DFT results

the reaction CCCC* → CCC* + C* on Ni-terminated δ-Ni2Si(100) (axes b < a < c) was studied in harmonic transition-state theory on r²SCAN+rVV10//rev-vdW-DF2 (remark: the same calculation in rev-vdW-DF2 missed its lab check on barriers), where its log10 of the forward rate coefficient in s⁻¹ at 200 °C equals -8.1, its log10 of the forward rate coefficient in s⁻¹ at 300 °C equals -4.4, its log10 of the forward rate coefficient in s⁻¹ at 400 °C equals -1.9 and its log10 of the site-normalized backward rate constant in s⁻¹ at unit coverages, 300 °C equals 2.8.
CH2C(O)CHC(C)O* → CHC(O)CHC(C)O* + H* on Mo(111) was studied in harmonic transition-state theory on r²SCAN+rVV10//rev-vdW-DF2 (remark: the same calculation in rev-vdW-DF2 missed its lab check on barriers), where its log10 of the forward rate coefficient in s⁻¹ at 200 °C equals 1.4, its log10 of the forward rate coefficient in s⁻¹ at 300 °C equals 3.5, its log10 of the forward rate coefficient in s⁻¹ at 400 °C equals 5.0 and its log10 of the site-normalized backward rate constant in s⁻¹ at unit coverages, 300 °C equals 2.9.
the reaction HN(CH3)2* → N(CH3)2* + H* on Si-terminated tetragonal MoSi2(112) precovered with 2.4 N(CH3)2 per nm² (1.24 nm² cell) was studied in harmonic transition-state theory on rev-vdW-DF2 (remark: this method missed its lab check on clean surfaces' barriers), where its log10 of the forward rate coefficient in s⁻¹ at 200 °C equals 3.5, its log10 of the forward rate coefficient in s⁻¹ at 300 °C equals 5.2, its log10 of the forward rate coefficient in s⁻¹ at 400 °C equals 6.4 and its log10 of the site-normalized backward rate constant in s⁻¹ at unit coverages, 300 °C equals 2.4.
RuH(PF3)* → Ru(PF3)* + H* on Ru(0001) was studied in harmonic transition-state theory on rev-vdW-DF2 (remark: this method missed its lab check on barriers; a bond is so stretched that an adsorbate may be little more than its pieces; a ligand is bound by another atom than usual), where its log10 of the forward rate coefficient in s⁻¹ at 200 °C equals 11.5, its log10 of the forward rate coefficient in s⁻¹ at 300 °C equals 11.8, its log10 of the forward rate coefficient in s⁻¹ at 400 °C equals 12.0 and its log10 of the site-normalized backward rate constant in s⁻¹ at unit coverages, 300 °C equals 10.3.
Within harmonic transition-state theory on rev-vdW-DF2, the reaction Ti(C2H5)I3* + H* → TiI3* + C2H6* on Al-terminated γ-TiAl(110) (remark: this method missed its lab check on barriers; a much lower path may exist) is found to have a lg(k_f/s⁻¹) at 200 °C, site-normalised, unit coverages of -2.1, a lg(k_f/s⁻¹) at 300 °C, site-normalised, unit coverages of 0.6, a lg(k_f/s⁻¹) at 400 °C, site-normalised, unit coverages of 2.5 and a log10 of the site-normalized backward rate constant in s⁻¹ at unit coverages, 300 °C of -1.7.
the reaction CH2CHC* → CHCHC* + H* on Si-terminated ZrSi2(021) (axes c < a < b) was studied in harmonic transition-state theory on rev-vdW-DF2 (remark: this method missed its lab check on barriers), where its log10 of the forward rate coefficient in s⁻¹ at 200 °C equals 4.4, its log10 of the forward rate coefficient in s⁻¹ at 300 °C equals 5.9, its log10 of the forward rate coefficient in s⁻¹ at 400 °C equals 6.9 and its log10 of the site-normalized backward rate constant in s⁻¹ at unit coverages, 300 °C equals 0.8.
the dissociation of adsorbed Ta(CO)3 into adsorbed Ta(CO)2 and CO on the Si-terminated TaSi2(10-12) surface was studied in harmonic transition-state theory on rev-vdW-DF2 (remark: this method missed its lab check on barriers), where its log10 of the forward rate coefficient in s⁻¹ at 200 °C equals 8.3, its log10 of the forward rate coefficient in s⁻¹ at 300 °C equals 9.0, its log10 of the forward rate coefficient in s⁻¹ at 400 °C equals 9.5 and its log10 of the site-normalized backward rate constant in s⁻¹ at unit coverages, 300 °C equals 9.1.
Within harmonic transition-state theory on RPBE//rev-vdW-DF2, the dissociation of adsorbed Al(C2H5)2 into adsorbed Al(C2H5) and C2H5 on the Al-terminated Al3Ta(110) surface (remark: no saddle was found on the path) is found to have a log10 of the forward rate coefficient in s⁻¹ at 200 °C of 11.7, a log10 of the forward rate coefficient in s⁻¹ at 300 °C of 12.0, a log10 of the forward rate coefficient in s⁻¹ at 400 °C of 12.2 and a log10 of the site-normalized backward rate constant in s⁻¹ at unit coverages, 300 °C of 12.9.
the reaction CH3CCHCCH3* → CH3CCH* + CH3C* on Al/Ni-terminated NiAl(110) was studied in harmonic transition-state theory on optB88-vdW//rev-vdW-DF2 (remark: the same calculation in rev-vdW-DF2 missed its lab check on barriers), where its log10 of the forward rate coefficient in s⁻¹ at 200 °C equals 3.8, its log10 of the forward rate coefficient in s⁻¹ at 300 °C equals 5.4, its log10 of the forward rate coefficient in s⁻¹ at 400 °C equals 6.5 and its log10 of the site-normalized backward rate constant in s⁻¹ at unit coverages, 300 °C equals 2.5.
the reaction MoO2(NH)Cl2* → MoO2(HCl)NCl* on Mo/N-terminated β-Mo2N(001) was studied in harmonic transition-state theory on optB88-vdW//rev-vdW-DF2 (remark: the same calculation in rev-vdW-DF2 missed its lab check on barriers; no saddle was found on the path), where its log10 of the forward rate coefficient in s⁻¹ at 200 °C equals 0.7, its log10 of the forward rate coefficient in s⁻¹ at 300 °C equals 3.0 and its log10 of the forward rate coefficient in s⁻¹ at 400 °C equals 4.7.
Ti(CH3)2* → Ti(CH2)(CH3)* + H* on C49 TiSi2(021) (Si-terminated, a < c < b setting) was studied in harmonic transition-state theory on optB88-vdW//rev-vdW-DF2 (remark: the same calculation in rev-vdW-DF2 missed its lab check on barriers; a bond is so stretched that an adsorbate may be little more than its pieces; the barrier may be far too high, as the path may not begin at the reactant's lowest pose), where its log10 of the forward rate coefficient in s⁻¹ at 200 °C equals 6.8, its log10 of the forward rate coefficient in s⁻¹ at 300 °C equals 7.9 and its log10 of the forward rate coefficient in s⁻¹ at 400 °C equals 8.7.
the reaction CH3CH2C(O)CHCCC* + O* → CH3CHC(O)CHCCC* + OH* on the Ir(211) surface was studied in harmonic transition-state theory on optB88-vdW//rev-vdW-DF2 (remark: the same calculation in rev-vdW-DF2 missed its lab check on barriers), where its lg(k_f/s⁻¹) at 200 °C, site-normalised, unit coverages equals -3.4, its lg(k_f/s⁻¹) at 300 °C, site-normalised, unit coverages equals -0.6, its lg(k_f/s⁻¹) at 400 °C, site-normalised, unit coverages equals 1.3 and its log10 of the site-normalized backward rate constant in s⁻¹ at unit coverages, 300 °C equals -0.8.